| crystal | symmetry | case | functional | remark | result |
|---|---|---|---|---|---|
| initially bare amorphous InGaZnO4, after replacing 3.4 O per nm² by 2 F each | - | reaction O(surface) + 2 HF(g) → 2 F(surface) + H2O(g), 1.16 nm² cell | r2SCAN+rVV10 | not checked against measurements; a rebuilt layer, which a real surface needn't reach; one patch of a glass that a learned potential made | average ΔE of reaction over the coverage range from zero to the present coverage -2.06 eV; avg. reaction energy, initial coverage 1.7 nm⁻², final coverage as stated -1.98 eV |
| reactant-side complex in the vapor-phase MoOF4 + Si(NH2)4 reaction producing Mo(NHSi(NH2)3)(OH)F4 | - | singlet; second reactant: a molecular model of an amino group; surface modeled: silicon nitride | ωB97X-D3(BJ) | - | length of the H–N bond that is cleaved in the reaction 1.02 Å; H-N MBO (bond broken on reaction) 0.92; r_Mo–N (bond formed during the reaction) 2.22 Å; MBO of the Mo–N bond that forms in the reaction 0.59; r_H–O (bond formed during the reaction) 2.55 Å; MBO of the H–O bond that forms in the reaction 0.00 |
| amorphous silicon oxycarbide with 9% C and no H (modelled as Si42C10O64) | - | reaction Si-O + HCl → Si-Cl + H-O of one molecule with one Si-O bond, at one 1.63 Å bond picked as typical, with the attacked Si bonded to 4 O, and the leaving O to 2 Si at an angle of 134° to the bond | r2SCAN+rVV10 | the glass is a bond-switching model; the attacked bond doesn't fully break | calculated supercell bandgap at the Γ point in the transition state 5.04 eV; calculated band gap Eg of the simulation cell (Γ point, product) 5.46 eV |
| H atom adsorbed on Ru(0001) at a H precoverage of 10.1 nm⁻² | - | 1.59 nm² cell | r2SCAN+rVV10//rev-vdW-DF2 | the same calculation in rev-vdW-DF2 missed its lab check on clean surfaces; the search may have missed a lower arrangement of the layer; the clean surface's cell may differ in width | E_ads − E_ads(clean surface), positive if weaker 0.09 eV |
| β-Ga2O3(010) slab in vacuum (10 cation layers, bulk space group C2/m) | - | indexed on a 12.2 × 3.0 × 5.8 Å cell, with 3 HCl taken up on each face per 69 Å² cell | r2SCAN+rVV10 | not checked against measurements; sensitive to the arrangement of H | mean bond length of Cl bound to 1 cation (at the face with the higher vacuum level) 2.19 Å; mean Bader charge of Cl bound to 1 cation (at the face with the higher vacuum level) -0.60 e; ⟨dM–O⟩ for μ_2-O at the higher-E_vac surface 1.83 Å; average Bader charge of O bonded to 2 cations at the surface with the higher vacuum level -1.25 e; ⟨dM–O⟩ for μ_3-O at the higher-E_vac surface 1.88 Å; average Bader charge of O bonded to 3 cations at the surface with the higher vacuum level -1.28 e |
| alpha-quartz SiO2 | - | v_O-C_Si pair, charge +1, spin 1/2, about C1 symmetry, nucleus: C with 3 O at 1.27 to 1.28 Å, part of the defect, 3.67 Å from the atom with the most spin | r2SCAN on HSE06 geometries | this charge is never the stable one; in a test radical the isotropic part was over 25% off the all-electron value | carbon-13 contact hyperfine coupling -0.57 MHz; axial component b of the carbon-13 hyperfine tensor (A∥ = a + 2b) 0.64 MHz |
| loss of O⁻ from NbO2(OH) on gas-phase electron attachment to leave neutral NbO(OH) | - | - | ωB97M-V//ωB97X-D3(BJ) | not checked against measurements | thermochemical threshold Eth(0 K) 5.22 eV |
| gas-phase EI fragmentation pathway MoH2Cl3 + e⁻ → MoHCl3 + H⁺ + 2e⁻ | - | - | PBE0-D3(BJ)//ωB97X-D3(BJ) | not checked against measurements | thermochemical threshold Eth(0 K) 15.47 eV |
| gas-phase dissociative electron attachment e⁻ + BH2(SiMe3) → BH2⁻ + SiMe3 | - | - | r2SCAN-D4//ωB97X-D3(BJ) | not checked against measurements; a ground state's spin is unsure | thermochemical threshold Eth(0 K) 2.95 eV |
| reaction Mo(CH2CHCH2)* + O* → Mo* + CH2CH(CH2)O* on Mo(110) | - | - | harmonic transition-state theory on rev-vdW-DF2 | this method missed its lab check on barriers; only an estimate, as no saddle converged | common logarithm of the rate constant of the forward reaction in s⁻¹ per site, at 200 °C and unit coverages -8.5; common logarithm of the rate constant of the forward reaction in s⁻¹ per site, at 300 °C and unit coverages -4.7; common logarithm of the rate constant of the forward reaction in s⁻¹ per site, at 400 °C and unit coverages -2.0; lg(k_rev/s⁻¹) at 300 °C, site-normalised, unit coverages 11.6 |
| second transition state in the aqueous oxidation of the Si-Si bond of SiH2(OH)-SiH(SiH3)2 (a cluster model of silicon) by peracetic acid | - | 3 further explicit waters, etchant at 1 mol/L, multistep oxidation; at this point: H transfer | ωB97M-V/SMD//B3LYP-D4 | - | Wiberg bond order (WBO) of the silicon–silicon bond to the leaving group 0.91; IAO atomic charge at the Si centre 0.93 e; IAO charge q(Si) of the leaving atom -0.05 e |
| non-polar orthorhombic (Pbcn) HfO2 with Nb on 6.25% of the cation sites and N on 3.12% of the anion sites | - | stress-free, one quasi-random Hf30Nb2O62N2 cell | DFT-LDA | not checked against measurements | calculated E_gap (counting any defect levels) 3.46 eV |
| 4H-SiC | P63mc, hexagonal | W_i, 4H polytype, neutral, 1e20 defects/cm³ | HSE06 (partly with r2SCAN force constants) + T-matrix and Boltzmann transport | the same calculation in r2SCAN missed its lab check; from a small supercell, whose images affect the defect strongly | lattice thermal conductivity perpendicular to the c axis at room temperature 106 W/(m K); lattice thermal conductivity along the c axis at room temperature 102 W/(m K) |
| one Ti atom on substrate-free monolayer 1H-WSe2 with an isolated O_Se point defect in the top Se sublayer | - | - | RPBE on r2SCAN+rVV10 geometries | the same calculation in r2SCAN+rVV10 missed its lab check; a lower state that displaces an atom of the sheet isn't counted | adsorption energy at the most stable site, relative to the isolated atom (positive = bound) 2.30 eV; lowest-energy-site energy with respect to an adatom on the pristine monolayer -1.12 eV |
| the transition state of the gas-phase oxidative addition Rh(MeCp) + H2O → RhH(MeCp)(OH) | - | triplet path | ωB97X-D3(BJ) | - | magnitude of ν_imag 1101 cm-1; q_Hirshfeld (first reactant fragment) 0.15 e; spin density summed over the first reactant's atoms 1.76 |
| rutile TiO2 | P42/mnm, tetragonal | Au_i | DD-RSH-CAM | this charge state isn't settled | Au–O nearest-neighbour bond length for charge +5 1.92 Å; Au–O nearest-neighbour bond length for charge +3 1.93 Å; Au–O nearest-neighbour bond length for charge +2 1.99 Å; Au–O nearest-neighbour bond length for charge +1 1.99 Å |
| clean Cu(111) vs. amorphous TiO2 with 4.1 OH/nm² | - | initial uptake of HfCl4 after the inhibitor trimethoxy(propyl)silane (100 Pa; a full layer wherever it stays), precursor at 10 Pa | transition-state theory on rev-vdW-DF2//r2SCAN+rVV10 (no better than guessing on published processes) | this method missed its lab check on sticking probabilities; first steps on ideal surfaces, not a film's selectivity; one patch of a glass that a learned potential made; the limits are for a further step that takes 1 s or no time; this approach missed its lab check on selectivity; uptake on TiO2 is rough | log10 uptake-rate ratio, Cu(111) over TiO2, at 150 °C (lower bound) -7.4; log10 uptake-rate ratio, Cu(111) over TiO2, at 250 °C (lower bound) -8.2; upper bound of log_10(r_Cu(111)/r_TiO2), r = uptake rate, at 150 °C 2.8; upper bound of log_10(r_Cu(111)/r_TiO2), r = uptake rate, at 250 °C 3.3 |
| amorphous indium gallium zinc oxide with an atomic ratio of In:Ga:Zn = 1:3:2 | - | O atom (bonded to 1 In, 1 Ga and 1 Zn; 2.93 Å from the defect) at an O vacancy holding one H (charge -1; as H on metal; the missing O was bonded to 2 In and 1 Ga; nearest metals In at 1.4 Å, In at 1.8 Å, Ga at 2.3 Å, Zn at 3.4 Å and Zn at 3.4 Å) | HSE06 on r2SCAN geometries | such values missed their lab check; a learned potential made the glass; metals trap two of the electrons, and in HSE06 such forms are almost never as stable as charge +1 | C_Q(¹⁷O) 6.54 MHz |
| surface reaction W(CH3)3_ads → W(CH3)2_ads + CH3_ads over W(110) | - | - | harmonic transition-state theory on r2SCAN+rVV10//rev-vdW-DF2 | the same calculation in rev-vdW-DF2 missed its lab check on barriers | base-10 logarithm of the forward reaction rate constant in s⁻¹ at 200 °C 10.6; base-10 logarithm of the forward reaction rate constant in s⁻¹ at 300 °C 10.9; base-10 logarithm of the forward reaction rate constant in s⁻¹ at 400 °C 11.2; lg(k_rev/s⁻¹) at 300 °C, site-normalised, unit coverages 1.4 |
| gaseous Fe(C6H6)(dmbd) | - | dmbd: 2,3-dimethylbutadiene | ωB97M-V//PBE0-D3(BJ) | - | ground-state spin multiplicity 1 |
| monoclinic ZrO2 | P21/c | H migration by the interstitial mechanism, path: the lowest for long-range travel within one plane, charge +1 | r²SCAN | a rival form or path lies close; not checked against measurements | migration energy Em at ΔV/V0 = -1.5% (hydrostatic) 0.509 eV; migration energy Em at ΔV/V0 = +1.5% (hydrostatic) 0.458 eV; Em at -2% biaxial (001) in-plane strain 0.461 eV; Em at +2% biaxial (001) in-plane strain 0.473 eV; migration barrier Em, uniaxially stressed along [100] to -1% strain 0.483 eV; migration barrier Em, uniaxially stressed along [100] to +1% strain 0.483 eV |
| gaseous Ta(NtBu)Cl | - | name: (tert-butylimido)chlorotantalum | ωB97M-V//ωB97X-D3(BJ) | spin-contaminated | Ta 6s character of the vertically ionized orbital 47 %; Ta 5d character of the vertically ionized orbital 43 %; proportion of the orbital losing an electron on vertical ionization that is not described by the free atoms' occupied shells 5 %; r.m.s. radius of the orbital that loses an electron on vertical ionisation 1.6 Å |
| Cl atom loss from gaseous HfCl3(OH) to form HfCl2(OH) | - | - | ωB97M-V//ωB97X-D3(BJ) | not checked against measurements | BDE at 0 K 5.28 eV |
| orthorhombic Pca2₁ ZrO2 with Si on 6.25% of cation sites, the dopants ordered in consecutive neighbouring cation planes perpendicular to the polar phase's b axis | - | stress-free, Zr30Si2O64 cell, single domain, axis 1 the long one and 3 along the polarization as counted from fluorite | r²SCAN | not checked against measurements | elastic constant C44 66 GPa; elastic constant C55 53 GPa; elastic constant C66 89 GPa |
| a-Al2O3 slab with 7.2 surface OH per nm² | - | reaction SiH3(nBu) → SiH2(nBu)* + H* (SiH3(nBu) = butylsilane), 1.11 nm² cell | optB88-vdW//r2SCAN+rVV10 | r2SCAN+rVV10 missed its lab check on barriers; includes a surface proton's move; one patch of a glass that a learned potential made; the slab has a lower form | activation barrier from the adsorbed state 0.98 eV |
| hafnon (HfSiO4) | - | Al_i | DD-RSH-CAM | a lower state may be missing; the guest may have taken a host atom's site; the carriers may be the host's own; a charge may not be stable; this method missed its lab check | lowest thermodynamically stable charge state -3 e |
| unsupported 16-cation-layer (011) slab cleaved from ferroelectric o-HfO2 (Pca21) | - | polar axis c, bare, faces named by its polarization as cut | r2SCAN+rVV10 | not checked against measurements; the film left that phase as it relaxed, and what it became depends on the search; the phase may yet survive in DFT; a lower form may have been missed | average cation Bader charge in cation layer 1 (counted from the positive polar surface) 2.61 e; average cation Bader charge in cation layer 2 (counted from the positive polar surface) 2.63 e; average cation Bader charge in cation layer 3 (counted from the positive polar surface) 2.64 e; average cation Bader charge in cation layer 4 (counted from the positive polar surface) 2.65 e; average cation Bader charge in cation layer 5 (counted from the positive polar surface) 2.65 e; average cation Bader charge in cation layer 6 (counted from the positive polar surface) 2.65 e |
| gas-phase EI fragmentation pathway SiH3SiH + e⁻ → Si(SiH3) + H⁺ + 2e⁻ | - | - | PBE0-D3(BJ)//ωB97X-D3(BJ) | not checked against measurements | thermochemical threshold Eth(0 K) 16.68 eV |
| t-phase ZrO2 (P42/nmc) with 3.12% Sr (cation-site basis) and 1.56% compensating O vacancies (O-site basis) | - | clamped to the polar phase's (001) plane at -2% biaxial strain, in its own lowest orientation, one quasi-random Zr31SrO63 cell | r2SCAN+rVV10 | not checked against measurements | ⟨ε∞⟩ 5.04 |
| splitting of SiCl2N(CH3)2* into N(CH3)2* and SiCl2* on the CoSi2(111) surface with silicon as the outermost layer | - | - | r2SCAN+rVV10//rev-vdW-DF2 | the same calculation in rev-vdW-DF2 missed its lab check | intrinsic activation energy of the surface step, from the adsorbed reactant 0.83 eV |
| bare Cu(111) surface | - | ordered monolayer of the phosphonic acid C12H11O3P (R-PO(OH)2 → RPO3H* + ½ H2, R = biphenyl-4-yl), 4.55 molecules per nm², 2 per cell | optB88-vdW on rev-vdW-DF2 geometries | not checked against measurements; noisy by about 0.05 eV | work function of the bare surface 5.09 eV |
| amorphous indium gallium zinc oxide with an atomic ratio of In:Ga:Zn = 2:1:1 | - | O atom (bonded to 4 In; 3.52 Å from the defect) at an O vacancy holding one H (charge +1; as H on metal; the missing O was bonded to 3 In and 1 Ga; nearest metals In at 2.0 Å, Ga at 2.0 Å, In at 2.7 Å, In at 3.3 Å and Ga at 3.6 Å) | r²SCAN | such values missed their lab check; a learned potential made the glass | C_Q(¹⁷O) -1.49 MHz; asymmetry ηQ of the quadrupole coupling tensor 0.84 |